H2 S2 Sr1 [P3̄m1, no. 164], nanosheet, thickness of 4 layers; r²SCAN+D3(BJ); E_vac − E_CBM: 1.48 eV
Au1 Co1 F6 [P1̄, no. 2], nanosheet, 1 ML; rVV10; E_vac − E_CBM: 7.62 eV
As1 Cd1 P1 Pb1(0 1 0) surface [Cc, no. 9], 4.3 Å thick film; WC; E_vac − E_CBM: 4.27 eV
Ge1 Si1 Sn2(1 1 0) surface [I4̄2d, no. 122], hydrogen-terminated film, 4.3 Å thick; HSE06; E_vac − E_CBM: 2.88 eV
As1 Cd1 Na1(0 0 1) surface [Pnma, no. 62], 4.0 Å thick film; PBEsol; E_vac − E_CBM: 2.64 eV
Au1 P1 Sr1(0 0 1) surface [P2₁3, no. 198], 6.5 Å thick film; r2SCAN; E_vac − E_CBM: 3.43 eV
LiCrGe2O6 [C2/c], (001) surface, 10.2 Å film; r2SCAN; E_vac − E_CBM: 4.91 eV
Cd3 Se4 Sn1(1 0 0) surface [I4̄2m, no. 121], 15.6 Å thick film; N12; E_vac − E_CBM: 4.62 eV
Pb4 S5 Sn1(0 1 0) surface [C2/m, no. 12], 8.3 Å thick film; r2SCAN; E_vac − E_CBM: 3.19 eV
GaAl3As3Sb [P3m1], (11-20) surface, 8.2 Å film; HISS; E_vac − E_CBM: 3.66 eV
Bi2Ti2O7 [C2/m], (110) surface, 5.6 Å film; HSE06; E_vac − E_CBM: 3.99 eV
beta-osmium tetraphosphide(0 0 1) surface, 18.7 Å thick film; LDA; E_vac − E_CBM: 5.00 eV
AgHg2BSe4 [I-4], (100) surface, 14.4 Å film; r2SCAN; E_vac − E_CBM: 5.17 eV
CdI2-type SiS2 [P-3m1], sheet, 3 layers; LDA; E_vac − E_CBM: 5.29 eV
Cu2 Se1 Si1 Te2(0 1 0) surface [Cmc2₁, no. 36], 3.5 Å thick film; WC; E_vac − E_CBM: 3.58 eV
Cs2PaF7 [C2/c], (001) surface, 3.5 Å film; HISS; E_vac − E_CBM: 2.06 eV
arsenic(III) oxide, nanosheet; TASK; E_vac − E_CBM: 1.24 eV
O4 Pt1 Sn1 [C2/m, no. 12], nanosheet, 1 ML; optB86b-vdW; E_vac − E_CBM: 5.33 eV
Ba2 Bi2 Mg1(1 1 0) surface [Cmc2₁, no. 36], 4.8 Å thick film; LDA; E_vac − E_CBM: 1.82 eV
Mg2SeTe [P4/mmm], (110) surface, 17.1 Å film; LDA; E_vac − E_CBM: 4.48 eV
Ca1 Sn1 Sr1(1 1 0) surface [F4̄3m, no. 216], 16.3 Å thick film; HSE06; E_vac − E_CBM: 2.63 eV
LuSbI6 [C2], sheet, 3 layers; rVV10; E_vac − E_CBM: 3.89 eV
silver chloride(112̄0) surface [R3m, no. 160], 10.4 Å thick film; HSE12; E_vac − E_CBM: 4.36 eV [experimental value: AgCl (Fm-3m): electron affinity = 3 eV]
Br2 Cl1 Rb1(0 1 0) surface [Cm, no. 8], 5.1 Å thick film; r2SCAN; E_vac − E_CBM: 4.14 eV